r²SCAN predicts that InGaO$_{3}$ (P6$_{1}$) (-3% uniaxial strain along [0001]) (remark: doubtful) has a m$_{h}$* (harmonic average over directions) of 5.060 m_0.
HSE gives K$_{2}$CdSiTe$_{4}$ (Fmm2) (+2.25% biaxial strain in the (010) plane) (remark: doubtful: the k-points may have missed a band edge, or a crossing of bands) an average electron effective mass of 0.67 m_0.
r²SCAN gives NbCr$_{6}$Mo (P4/mmm) a cell length a of 4.148 Å, a c-axis lattice parameter of 5.876 Å, a density of 8.224 g cm⁻³, a mean nearest-neighbour distance of 2.535 Å, a shortest Mo–neighbor distance in the first coordination shell of 2.529 Å and a distance from Mo to its farthest first-shell neighbor of 2.529 Å.
r²SCAN gives CdAlBr$_{5}$ (Immm) an average electron effective mass of 0.17 m_0.
RPA@r²SCAN gives CdHfN$_{2}$ (P3m1) a heat of formation of -0.9 eV atom⁻¹.
GGA-PBEsol predicts that ZrMnIr (Imma) has a cell length a of 4.863 Å, a lattice parameter b of 5.305 Å, a c-axis lattice parameter of 7.185 Å, a density of 12.12 g cm⁻³ and a mean nearest-neighbour distance of 2.626 Å.
r²SCAN gives SnPbGe4Si10 (Amm2) (+1.5% biaxial strain in the (010) plane, other dimensions held) a m$_{h}$* (harmonic average over directions) of 0.148 m_0, a strain energy per atom of 5.956 meV atom⁻¹ and a half-trace of the in-plane stress tensor (compression negative) of 2.831 GPa.
HISS gives Sr$_{2}$YScCu$_{4}$Zn$_{4}$ (C2/m) a density of states within about 0.4 eV of the Fermi energy of 0.620 states/eV per atom.
GGA-PBEsol gives Hf$_{5}$Mn$_{4}$Co (P4/mmm) (on the lattice of Ti5Mn4Co) a mean nearest-neighbour distance of 2.535 Å and a mean Hf-site bond distance (CN = 8) of 2.541 Å.
PET-OMat-S+D3(BJ) (machine-learned potential) predicts that Hg$_{2}$Mg$_{4}$S$_{2}$Te$_{3}$Se (Cm) has a volume of 29 Å^3/atom.
HSE12 gives ordered InAs$_{0.875}$Sb$_{0.125}$ (P$\bar{4}$m2) (+2.4% biaxial strain in the (001) plane) a calculated lowest direct bandgap of 0.273 eV.
GGA-PBEsol predicts that Ag$_{2}$Cu$_{2}$O$_{3}$ (I4$_{1}$/amd) (at 3 GPa) (remark: doubtful) has a net magnetization of 0.1 Bohr magnetons per atom.